Simulation summary

Formula; Case; Theory; Remark; Result
amorphous ternary oxide containing indium and gallium in a mole ratio of 2 to 1; "Ga atom (bonded to 5 O; 3.06 Å from the defect) at an O vacancy holding one H (charge +1; as H on metal; the missing O was bonded to 2 In and 1 Ga; nearest metals In at 2.0 Å, In at 2.1 Å, Ga at 2.8 Å, In at 3.1 Å and Ga at 3.2 Å)"; DFT (r2SCAN); "such values missed their lab check; a learned potential made the glass; includes a lasting rearrangement of the glass"; "⁷¹Ga QCC (C_Q) -8.2 MHz; quadrupole asymmetry parameter η 0.89"
a-InGaZnO4 at a low density of 5.53 g/cm³; "Ga atom (bonded to 4 O; 3.53 Å from the defect) at an O vacancy (charge +2; the missing O was bonded to 3 In and 1 Zn; nearest metals In at 2.2 Å, In at 2.4 Å, In at 2.8 Å, In at 3.3 Å and Zn at 3.5 Å)"; HSE06 on r2SCAN geometries; "such values missed their lab check; a learned potential made the glass; includes a lasting rearrangement of the glass"; ⁷¹Ga QCC (C_Q) -14.6 MHz
amorphous Ga2O3; Ga atom (bonded to 5 O at 1.87 to 1.96 Å) (the higher in coupling of 2 such), defect-free, quenched sample 3; r2SCAN with semicore states; "such values missed their lab check; a learned potential made the glass"; ⁷¹Ga QCC (C_Q) 16.2 MHz
amorphous multicomponent oxide with In, Ga and Zn cations in a mole ratio of 1:3:2; "Ga atom (bonded to 4 O; 3.45 Å from the defect) at interstitial H (charge -1; as a hydroxyl; nearest metals Zn at 2.4 Å, Zn at 2.5 Å, Ga at 2.5 Å, Zn at 2.8 Å and In at 3.1 Å)"; DFT (r2SCAN); "such values missed their lab check; a learned potential made the glass; metals trap two of the electrons, and in HSE06 such forms are almost never as stable as charge +1; includes a lasting rearrangement of the glass"; "⁷¹Ga QCC (C_Q) -20.8 MHz; quadrupole asymmetry parameter η 0.62"
amorphous In-Ga-Zn oxide (In:Ga:Zn = 3:1:2); "Ga atom (bonded to 4 O; 3.84 Å from the defect) at interstitial H (charge +1; as a hydroxyl; nearest metals Zn at 2.5 Å, In at 2.5 Å, Zn at 2.7 Å, In at 2.8 Å and Ga at 3.5 Å)"; HSE06 on r2SCAN geometries; "such values missed their lab check; a learned potential made the glass; includes a lasting rearrangement of the glass"; ⁷¹Ga QCC (C_Q) -19.4 MHz
amorphous In-Ga-Zn oxide (In:Ga:Zn = 1:3:6); "Ga atom (bonded to 4 O; 3.67 Å from the defect) at an O vacancy (charge +2; the missing O was bonded to 1 Ga and 2 Zn; nearest metals Ga at 1.8 Å, Zn at 2.6 Å, Zn at 3.0 Å, Zn at 3.3 Å and Zn at 3.5 Å)"; DFT (r2SCAN); "such values missed their lab check; a learned potential made the glass; includes a lasting rearrangement of the glass"; "⁷¹Ga QCC (C_Q) -11.3 MHz; quadrupole asymmetry parameter η 0.62"
amorphous multicomponent oxide with In, Ga and Zn cations in a mole ratio of 1:4:1; "Ga atom (bonded to 5 O; to 4 O without the defect; 3.17 Å from the defect) at an O vacancy holding two H (charge +2; as one H on metal and a hydroxyl; the missing O was bonded to 1 In and 2 Ga; nearest metals Ga at 1.6 Å, Ga at 2.0 Å, In at 2.6 Å, Ga at 3.2 Å and Ga at 3.3 Å)"; DFT (r2SCAN); "such values missed their lab check; a learned potential made the glass"; "⁷¹Ga QCC (C_Q) -20.4 MHz; quadrupole asymmetry parameter η 0.67"
amorphous multicomponent oxide with In, Ga and Zn cations in a mole ratio of 2:2:1; Ga atom (bonded to 4 O at 1.81 to 1.91 Å) (the higher in coupling of 2 such), defect-free quenched configuration #8; HSE06 on r2SCAN geometries; "such values missed their lab check; a learned potential made the glass"; ⁷¹Ga QCC (C_Q) 23.7 MHz
amorphous multicomponent oxide with In, Ga and Zn cations in a mole ratio of 3:1:1; Ga atom (bonded to 6 O at 1.86 to 2.16 Å), defect-free quenched configuration #1; r2SCAN with semicore states; "such values missed their lab check; a learned potential made the glass"; ⁷¹Ga QCC (C_Q) -27.1 MHz
amorphous ternary oxide containing gallium and zinc in a mole ratio of 1 to 1; "Ga atom (bonded to 4 O; 2.67 Å from the defect) at an O vacancy (charge 0; the missing O was bonded to 2 Ga and 1 Zn; nearest metals Zn at 1.6 Å, Ga at 1.6 Å, Ga at 2.7 Å, Zn at 3.7 Å and Ga at 3.7 Å)"; HSE06 on r2SCAN geometries; "such values missed their lab check; a learned potential made the glass"; ⁷¹Ga QCC (C_Q) -21.8 MHz
amorphous multicomponent oxide with In, Ga and Zn cations in a mole ratio of 1:1:4; "Ga atom (neighbours O at 1.87, 1.92, 1.94, 1.95 and 2.02 Å; nearest metal Zn at 2.99 Å; 2.47 Å from the defect) at interstitial H (charge +1; as a hydroxyl; nearest metals Ga at 2.5 Å, Zn at 2.5 Å, Zn at 2.6 Å, Zn at 2.7 Å and In at 2.8 Å)"; DFT (r2SCAN); "such values missed their lab check; a learned potential made the glass; the sign means little, as η is near 1"; "⁷¹Ga QCC (C_Q) 22.7 MHz; quadrupole asymmetry parameter η 0.97"
amorphous In-Ga oxide (In:Ga = 1:1); "Ga atom (neighbours O at 1.82, 1.85, 1.90 and 2.31 Å; H at 1.69 Å; nearest metal Ga at 2.95 Å; 1.69 Å from the defect) at an O vacancy holding one H (charge +1; as H on metal; the missing O was bonded to 3 In and 1 Ga; nearest metals Ga at 1.8 Å, In at 2.3 Å, In at 2.4 Å, Ga at 3.2 Å and In at 3.3 Å)"; LAK on r2SCAN geometries; "such values missed their lab check; a learned potential made the glass"; "⁷¹Ga QCC (C_Q) -8.7 MHz; quadrupole asymmetry parameter η 0.38"